r²SCAN+U and HSE06 predicts that FeTa2O6 in P42/mnm has an electronic permittivity of 4.86, an ionic permittivity of 27.3, a refractive index of 2.21, a birefringence of 0.096, a reflectance below the gap of 0.141 and an electronic polarisability of 14.1 Å³ per formula unit. When FeTa2O6 (P42/mnm) is measured, the refractive index is 2.27 (tapiolite, at 671 nm).
HSE06 with spin–orbit coupling predicts that electrons in the conduction band of GaVO4 in I-4 has a highest power factor over relaxation time (300 K) of 5.2 ×10¹⁰ W/(m K² s), a highest power factor over relaxation time (600 K) of 12 ×10¹⁰ W/(m K² s) and a highest power factor over relaxation time (900 K) of 17 ×10¹⁰ W/(m K² s).
PBEsol with spin–orbit coupling predicts that LaAuAl3 in I4mm has a phonon energy below which half of the resistivity at 77 K lies of 11 meV.
DFT (r2SCAN) gives the Ag 3d level in AgInS2 in R-3m (reference: silver, in space group 225) a binding energy from the valence band top of 367.27 eV, a binding energy shift of -1.03 eV, an initial state part of the shift of -1.86 eV and a screening part of the shift of 0.82 eV.